{"compound": "HfVO₄", "space_group": "#65", "system": "neutral point defect Hf_{V}, 24-atom cell", "method": "BLYP", "density of states within about 0.4 eV of the Fermi level [states/eV per atom]": 0.318, "spin polarisation near the Fermi level [%]": 99.15, "net spin moment of the cell [μB]": 2.999, "largest spin moment on one atom [μB]": 1.200}
{"compound": "TaWS₂Se₂", "space_group": "#156", "system": "point defect As_{Se} (next to 3 W), 1 in 8", "method": "r2SCAN+D3(BJ)+SOC", "remark": "doubtful", "density of states within about 0.4 eV of the Fermi level [states/eV per atom]": 0.447}
{"compound": "Li2AgSn", "space_group": "Fm-3m", "system": "neutral Li-on-Sn antisite, 32-atom cell", "method": "PBEsol+D3(BJ)", "density of states within about 0.4 eV of the Fermi level [states/eV per atom]": 0.320}
{"compound": "MoIr", "space_group": "#187", "system": "neutral point defect Nᵢ, 36-atom cell", "method": "DFT (PBEsol)", "density of states within about 0.4 eV of the Fermi level [states/eV per atom]": 0.739}
{"compound": "Ti₅NbN₆", "space_group": "#164", "system": "point defect Hf_{Nb}, 1 in 4", "method": "DFT (PBEsol)", "density of states within about 0.4 eV of the Fermi level [states/eV per atom]": 0.409}
{"compound": "C15 YRh₂", "method": "DFT (PBEsol)", "density of states within about 0.4 eV of the Fermi level [states/eV per atom]": 0.696}
{"compound": "fcc iridium", "system": "neutral point defect Nᵢ, 27-atom cell", "method": "DFT-LDA", "density of states within about 0.4 eV of the Fermi level [states/eV per atom]": 0.902}
{"compound": "trimolybdenum heptaantimonide", "space_group": "#229", "system": "point defect Ge_{Sb} (7-fold site), 1 in 28", "method": "DFT-LDA", "remark": "doubtful", "density of states within about 0.4 eV of the Fermi level [states/eV per atom]": 0.729}
{"compound": "HfWN2", "space_group": "P-6m2", "system": "Zr substituting for Hf, 25% Zr", "method": "DFT (PBE)", "density of states within about 0.4 eV of the Fermi level [states/eV per atom]": 0.177}
{"compound": "HfTiSi2", "space_group": "Pmc21", "system": "Zr substituting for Ti, 25% Zr", "method": "DFT (PBEsol)", "density of states within about 0.4 eV of the Fermi level [states/eV per atom]": 0.355}
{"compound": "molybdenum tetraboride", "space_group": "#71", "system": "neutral point defect V_{B}, 40-atom cell", "method": "r2SCAN meta-GGA", "density of states within about 0.4 eV of the Fermi level [states/eV per atom]": 0.182}
{"compound": "Ag3Sb", "space_group": "Pmmn", "system": "Pb substituting for Ag (site 1 of 2), 16.7% Pb", "method": "DFT (PBE)", "density of states within about 0.4 eV of the Fermi level [states/eV per atom]": 0.312}
{"compound": "TiPtS4", "space_group": "P-3m1", "method": "GFN1-xTB (tight binding)", "remark": "doubtful: it relaxed to a cell whose proportions differ from the given one's by over 8%", "density of states within about 0.4 eV of the Fermi level [states/eV per atom]": 0.565}
{"compound": "PtPd₂Bi₃", "space_group": "#167", "method": "DFT (PBE)", "density of states within about 0.4 eV of the Fermi level [states/eV per atom]": 0.501}
{"compound": "NiCuAl", "space_group": "P3m1", "system": "Ge substituting for Al, 25% Ge", "method": "TPSS", "density of states within about 0.4 eV of the Fermi level [states/eV per atom]": 0.569}
{"compound": "Ac₃In", "space_group": "#194", "system": "point defect Ba_{Ac}, 1 in 18", "method": "DFT (PBEsol)", "density of states within about 0.4 eV of the Fermi level [states/eV per atom]": 1.114}
{"compound": "Mn4CoNi3Al4Si4", "space_group": "P-43m", "method": "DFT (PBEsol)", "density of states within about 0.4 eV of the Fermi level [states/eV per atom]": 0.475}
{"compound": "NbMoS₄", "space_group": "#164", "system": "neutral point defect V_{Nb}, 36-atom cell", "method": "GFN1-xTB (tight binding)", "density of states within about 0.4 eV of the Fermi level [states/eV per atom]": 0.488}
{"compound": "CoNi₃Si₈", "space_group": "#47", "system": "point defect As_{Si} (next to 2 Co, 2 Ni and 6 Si), 6.25% As", "method": "DFT (PBEsol)", "density of states within about 0.4 eV of the Fermi level [states/eV per atom]": 0.237}
{"compound": "TaNb₃CN₃", "space_group": "#99", "system": "point defect Ti_{Ta}, 1 in 4", "method": "DFT (PBE)", "density of states within about 0.4 eV of the Fermi level [states/eV per atom]": 0.403}
{"compound": "MoRu₃", "space_group": "#194", "method": "r2SCAN meta-GGA", "density of states within about 0.4 eV of the Fermi level [states/eV per atom]": 0.938}
{"compound": "SnGe", "space_group": "#156", "method": "rev-vdW-DF2", "density of states within about 0.4 eV of the Fermi level [states/eV per atom]": 0.151}
{"compound": "InMnH₃", "space_group": "#160", "system": "point defect Fe_{Mn}, 25% Fe", "method": "r2SCAN+rVV10", "density of states within about 0.4 eV of the Fermi level [states/eV per atom]": 0.212, "spin polarisation near the Fermi level [%]": 24.05, "net spin moment of the cell [μB]": 4.816, "largest spin moment on one atom [μB]": 1.476}
{"compound": "α-tungsten silicide", "system": "under +2% of biaxial strain in the (001) plane", "method": "PBEsol+SOC", "density of states within about 0.4 eV of the Fermi level [states/eV per atom]": 0.127}
{"compound": "PdAu", "space_group": "#166", "system": "under -0.5% of biaxial strain in the (0001) plane ({111} on the underlying cubic axes)", "method": "PW91", "remark": "doubtful", "density of states within about 0.4 eV of the Fermi level [states/eV per atom]": 0.613}
{"compound": "Mn₃Ni₃AsP₂", "space_group": "#174", "method": "DFT (PBE)", "remark": "not the ground state", "density of states within about 0.4 eV of the Fermi level [states/eV per atom]": 0.678, "spin polarisation near the Fermi level [%]": -38.65, "largest spin moment on one atom [μB]": 2.431}
{"compound": "AuInGa", "space_group": "F-43m", "method": "DFT (PBE)", "remark": "doubtful", "density of states within about 0.4 eV of the Fermi level [states/eV per atom]": 0.298}
{"compound": "TiNb₂MoN₄", "space_group": "#156", "system": "neutral point defect Mo_{Nb} (site 2 of 2), 32-atom cell", "method": "DFT (PBE)", "density of states within about 0.4 eV of the Fermi level [states/eV per atom]": 0.400}
{"compound": "PtPdCd2", "space_group": "C2/m", "method": "DFT (PBE)", "density of states within about 0.4 eV of the Fermi level [states/eV per atom]": 0.464}
{"compound": "NbWCSi", "space_group": "#25", "method": "DFT (PBEsol)", "density of states within about 0.4 eV of the Fermi level [states/eV per atom]": 0.438}
{"compound": "PdSe", "space_group": "P-3m1", "method": "r2SCAN+rVV10", "density of states within about 0.4 eV of the Fermi level [states/eV per atom]": 0.513}
{"compound": "C15 SrPt₂", "system": "point defect Y_{Sr}, 1 in 8", "method": "DFT (PBEsol)", "density of states within about 0.4 eV of the Fermi level [states/eV per atom]": 0.582}